First-principles data

Q: What does DFT-PBE give for Mg2PdPt [C2/m, No. 12]?
A: The mean density of states in a window of roughly ±0.2 eV centred on E_F is 0.403 states/eV per atom and the average band velocity magnitude at E_F is 7.252 10⁵ m/s.

Q: What does LDA (VWN) give for a 2D sheet of MoSTe (+1% uniaxial strain along a shortest lattice vector)?
A: The effective mass of electrons is 0.65 m₀.

Q: What does r²SCAN+D4 give for AgAlOSe [Pmm2] (remark: doubtful: it includes the strain energy of another functional's geometry)?
A: The enthalpy of formation is -0.9 eV/atom.

Q: What does DFT-HSE06 give for a 2D sheet of Bi2GeTe4?
A: The valence band maximum below the vacuum level is 5.4 eV.

Task: estimate the DFT-PBE result for Be2Cd2SeTe3 [C2].
Answer: effective mass of electrons 0.16 m₀

Q: What does DFT-PBE give for GeO6SiZr [P2, No. 3]?
A: The enthalpy of formation is -2.5 eV/atom.

Q: What does DFT (LDA) give for AgCo [P-6m2, No. 187]?
A: The mean density of states in a window of roughly ±0.2 eV centred on E_F is 1.318 states/eV per atom, the average band velocity magnitude at E_F is 2.742 10⁵ m/s, the spin polarization around the Fermi energy is -76.03 % and the maximum spin magnetic moment on a single atom is 1.683 Bohr magnetons.

Q: What does DFT-PBEsol give for AsIO2Th2 [P4mm, No. 99]?
A: The cell length a is 4.045 Å, the lattice constant c is 7.698 Å, the density is 9.201 g/cc and the average nearest-neighbour interatomic distance is 2.618 Å.

Task: estimate the DFT-HSE06 result for a 2D sheet of BiBr4Li (+0.5% biaxial strain in its plane).
Answer: electron affinity (EA) 4.3 eV

Task: estimate the PET-MAD-S 1.6 (machine-learned potential) result for GeHgO3 [R32, No. 155] (-3% biaxial strain in the (0001) plane, other dimensions held).
Answer: strain energy E_s 33.35 meV per atom and average in-plane stress (tensile positive) -16.27 GPa

Q: What does r²SCANh give for ZnTe [F-43m]?
A: The calculated minimum direct band gap is 2.498 eV.
When it is measured, the band gap is 2.25 eV (cubic, 300 K).

Q: What does DFT-PBEsol give for PdPtGaAl [P4mm]?
A: The atomic volume is 14 A^3/atom.